Formula & Space group & System & Functional & Remark & Result \\
\hline
orthorhombic HfNO₂Sc & I2₁2₁2₁ & -1% (001) biaxial strain & mBEEF & - & hole effective mass (harmonic mean over directions) 0.954 m_0 \\
orthorhombic FeMnNiPd & Pmmm & - & WC & - & density of states within about 0.4 eV of the Fermi energy 0.829 states/eV per atom; highest spin moment of any atom 3.341 μB \\
rhombohedral BiO₆OsSr₂ & R-3 & - & MACE-MPA-0 (machine-learned potential) & - & elastic stiffness constant C44 33.51 GPa; Poisson's ratio (Voigt–Reuss–Hill average) 0.359; speed of sound (longitudinal, polycrystalline) 4.825 km/s; transverse sound velocity vt of the polycrystalline aggregate 2.263 km/s; ΘD (elastic) 308.5 K \\
tetragonal MnNi₄Pt₄ & I4/mmm & - & PET-OMat-S (machine-learned potential) & - & average volume per atom 13.4 Å3/atom \\
cubic CuNV₃ & Pm-3m & - & PET-OMat-S (machine-learned potential) & - & min. optical phonon freq. at Γ (imag. as negative) 165.3 cm-1 \\
rhombohedral AgCo & R-3m & - & HSE06 & doubtful: the run may have ended in a false, metastable or unconverged electronic or spin state & net magnetization 1.02 μ_B/atom \\
NaCa2AlSe4 & I-42m & - & HSE06 & - & calculated minimum direct band gap 3.478 eV \\
Ge3Sn8C & P3m1 & +3% biaxial strain in the (0001) plane & PET-OMat-S (machine-learned potential) & - & average volume per atom 31.3 Å3/atom \\
Ge4SiC5 & Cm & +1% uniaxial strain along [010] & r2SCAN & - & longest Ge–X distance (X = first-shell neighbor) 2.021 Å; avg. transverse strain εT -0.206 % \\
HfTiV2Ge2 & Cmcm & - & r2SCAN & - & average volume per atom 15.7 Å3/atom \\
orthorhombic BaGa₄O₇ & Pmn2₁ & +1% (001) biaxial strain & PBEsol & - & me* 0.33 m_0 \\
Zn2Ni12CuAg & Cmmm & -2.25% biaxial strain in the (001) plane, other dimensions held & PBEsol & - & mean NN distance 2.399 Å; smallest first-neighbour distance of nickel 2.370 Å; longest Ni–X distance (X = first-shell neighbor) 2.570 Å \\
monoclinic C₈H₄N₂O₂ & P2₁/c & - & HSE06+D3 & - & mean distance between the oxygen site and the 2 closest atoms 1.366 Å \\
orthorhombic SnTe₁₀Zr & Amm2 & at 2 GPa & LDA & - & density of states within about 0.4 eV of the Fermi energy 0.406 states/eV per atom \\
trigonal AsCa₂I & P3m1 & [0001], [1-100] shear strain component = +2.25% & PBEsol & - & calculated Eg 1.82 eV \\
triclinic Ag₃Co₃NiRu & P1 & P1-type order, 53% pairs of dissimilar atoms & r2SCAN & - & net magnetization 1.04 μ_B/atom \\